DFT results

| Formula | Space group | System | expt. | Method | Remark | Result |
|---|---|---|---|---|---|---|
| MnSbSe2Br(0 1 0) surface | Pnma, orthorhombic | 7.9 Å film | - | HSE06 | not the ground state | mean distance to the nearest neighbour 2.541 Å; distance between the film's outermost nuclei 6.582 Å; shortest distance between two atoms 2.493 Å |
| ordered In0.4Ga0.6P0.2Sb0.8(11-20) surface | R3m, rhombohedral | 6.5 Å film | - | r2SCAN+rVV10+SOC | doubtful: it includes the strain energy of another functional's geometry | surface energy 0.57 J/m2 |
| Ni2AuZn | Pmmn | (100) surface, 4.2 Å film | - | r2SCAN | - | density of states within about 0.2 eV of the Fermi level 1.275 states/eV per atom |
| Sr3Ni4Cu4 | I-42m, tetragonal | Au-for-Cu substitution, 1 in 12 | - | r2SCAN | - | density of states within about 0.4 eV of the Fermi level 0.764 states/eV per atom |
| Ti2Ir5Rh | I4/mmm, tetragonal | - | - | LDA | - | theoretical band gap 0.00 eV |
| RhCo(1 1 0) surface | I41/amd, tetragonal | 5.1 Å film | - | r2SCAN+rVV10 | - | work function 4.57 eV |
| weberite-type Ca2Sb2O7 | - | - | band gap = 3.9 eV (weberite) | optB88-vdW | - | theoretical widest gap near the Fermi level 2.070 eV; theoretical gap between filled and empty levels 2.070 eV |
| Zr3Pt5 | P4/mmm, tetragonal | Na-for-Zr substitution (14-fold site), 1 in 12 | - | HSE06 | doubtful | substitution energy 3.25 eV |
| C15 CePt2 | - | Ni-for-Pt substitution, 1 in 16 | - | PBEsol | - | lattice constant a 7.615 Å; mean distance from the doped site to its 6 nearest neighbours 2.615 Å; change in volume per atom -1.165 % |
| RbAu2AsS4 | I222, orthorhombic | - | - | PBEsol | - | lowest optical phonon at the zone centre (negative if imaginary) 20.59 cm⁻¹ |
| Cu2ZnO3 | Pmmn | (100) surface, 3.9 Å film | - | r2SCAN | - | surface energy 1.06 J/m2 |
| CuZnGaSe3 | Cm, monoclinic | - | - | r2SCAN | - | lattice constant a 13.15 Å; lattice constant b 3.971 Å; lattice constant c 5.631 Å |